Calculated properties

When tetragonal Cd1 Mg1 Zr1 (P4/nmm) is calculated with PBEsol (remark: without LO-TO splitting), the highest zone-center phonon frequency is 229 cm⁻¹.

We ran PET-OMat-S (machine-learned potential) on tetragonal C2 Ca1 Co1 Ni1 (I-4m2) (remark: without LO-TO splitting) and found that its highest zone-center phonon frequency is 510 cm⁻¹.

When orthorhombic C1 Nb2 Ta1 (Cmmm) is calculated with r2SCAN (remark: without LO-TO splitting), the highest zone-center phonon frequency is 752 cm⁻¹.

We ran optB88-vdW on rhombohedral C1 N1 O1 Rb1 (R3m) (lattice fixed to that of KNCO) (remark: without LO-TO splitting) and found that its highest zone-center phonon frequency is 2183 cm⁻¹.

When trigonal F2 O6 P2 Sn1 (P-3) is calculated with SevenNet-0+D3(BJ) (machine-learned potential) (remark: without LO-TO splitting), the highest zone-center phonon frequency is 1027 cm⁻¹.

We ran MACE-MPA-0 (machine-learned potential) on orthorhombic O3 Y1 (Cmcm) (remark: without LO-TO splitting) and found that its highest zone-center phonon frequency is 1062 cm⁻¹.

When triclinic Cd1 Cu2 S3 Se1 Sn1 (P1) is calculated with SevenNet-l3i5 (machine-learned potential) (remark: without LO-TO splitting), the highest zone-center phonon frequency is 297 cm⁻¹.

We ran MACE-MPA-0 (machine-learned potential) on rhombohedral As3 Cd2 K1 Mg2 (R-3m) (remark: without LO-TO splitting) and found that its highest zone-center phonon frequency is 236 cm⁻¹.

We ran PET-MAD-S 1.6 (machine-learned potential) on Ti2Rh3 (Immm) (remark: without LO-TO splitting) and found that its highest zone-center phonon frequency is 296 cm⁻¹.

We ran PET-OMAD-S (machine-learned potential) on hexagonal C1 Ga2 Mo2 (P63/mmc) (remark: without LO-TO splitting) and found that its highest zone-center phonon frequency is 641 cm⁻¹.

We ran PBEsol on tetragonal Al1 Co3 W2 (P4/mmm) (remark: without LO-TO splitting) and found that its highest zone-center phonon frequency is 371 cm⁻¹.

When LiTaRuSi (F-43m) is calculated with PET-OMat-S (machine-learned potential) (remark: without LO-TO splitting), the highest zone-center phonon frequency is 459 cm⁻¹.

When tetragonal H8 Si1 (I-4m2) is calculated with PET-OMAD-S+D3(BJ) (machine-learned potential) (remark: without LO-TO splitting), the highest zone-center phonon frequency is 4105 cm⁻¹.

We ran PET-MAD-S 1.6 (machine-learned potential) on Mg3Y3RhAgZn (P-6) (remark: without LO-TO splitting) and found that its highest zone-center phonon frequency is 250 cm⁻¹.

We ran PET-OMat-S (machine-learned potential) on hexagonal Cu9 In1 Sn2 (P-6m2) (remark: without LO-TO splitting) and found that its highest zone-center phonon frequency is 228 cm⁻¹.

When Cd5S2SeTe2 (Cm) is calculated with PET-OMAD-S (machine-learned potential) (remark: without LO-TO splitting), the highest zone-center phonon frequency is 276 cm⁻¹.

We ran r2SCAN on a 2D slab of Nb1 S2 (uniaxial ΔL/L0 = +2% along the in-plane direction orthogonal to a shortest lattice vector) (remark: without LO-TO splitting) and found that its highest zone-center phonon frequency is 399 cm⁻¹.

When tetragonal F2 O1 Sb2 Sr2 Ti2 (I4/mmm) (+2.25% biaxial strain parallel to (001), zero out-of-plane strain) is calculated with PET-OMat-S (machine-learned potential) (remark: without LO-TO splitting), the highest zone-center phonon frequency is 387 cm⁻¹.

When cubic Pb4 Po3 Te1 (Pm-3m) is calculated with PBEsol (remark: without LO-TO splitting), the highest zone-center phonon frequency is 72 cm⁻¹.

We ran PBEsol on tetragonal Hf1 Mn1 Pd1 (I4mm) (remark: not the ground state; without LO-TO splitting) and found that its highest zone-center phonon frequency is 210 cm⁻¹.

We ran HSE06 on cubic Ca1 Se3 Si1 (Pm-3m) (remark: without LO-TO splitting) and found that its highest zone-center phonon frequency is 194 cm⁻¹.

When cubic H6 Rb3 Rh1 (Fm-3m) is calculated with PET-MAD-S 1.6 (machine-learned potential) (remark: without LO-TO splitting), the highest zone-center phonon frequency is 1894 cm⁻¹.

When cubic Au1 Mn4 Ta1 (F-43m) is calculated with MACE-MPA-0 (machine-learned potential) (remark: without LO-TO splitting), the highest zone-center phonon frequency is 211 cm⁻¹.

When C2N2Se (Cmce) (at 2 GPa) is calculated with r²SCAN+D3(BJ) (remark: without LO-TO splitting), the highest zone-center phonon frequency is 2273 cm⁻¹.

We ran MACE-MPA-0 (machine-learned potential) on orthorhombic Co4 Ni2 Pd3 (Immm) (remark: without LO-TO splitting) and found that its highest zone-center phonon frequency is 216 cm⁻¹.

When trigonal As1 Co2 O6 (P-31m) is calculated with PET-OMat-S (machine-learned potential) (remark: without LO-TO splitting), the highest zone-center phonon frequency is 610 cm⁻¹.

We ran rVV10 on triclinic C8H6I4 (P-1) (at 4.5 GPa) (remark: without LO-TO splitting) and found that its highest zone-center phonon frequency is 3109 cm⁻¹.

When orthorhombic Mo1 N2 Ta1 (Pmma) is calculated with HSE06 (remark: without LO-TO splitting), the highest zone-center phonon frequency is 673 cm⁻¹.

We ran AM05 on L12 LaSn3 (Pm-3m) (remark: without LO-TO splitting) and found that its highest zone-center phonon frequency is 150 cm⁻¹.

When Nb4W3Mo2 (P-3m1) is calculated with HSE06 (remark: without LO-TO splitting), the highest zone-center phonon frequency is 255 cm⁻¹.

When Mg2ScMoO6 (C2/m) is calculated with MACE-MPA-0 (machine-learned potential) (remark: without LO-TO splitting), the highest zone-center phonon frequency is 743 cm⁻¹.

When Sc2ZrTiCo4 (P4/mmm) is calculated with PBEsol (remark: without LO-TO splitting), the highest zone-center phonon frequency is 308 cm⁻¹.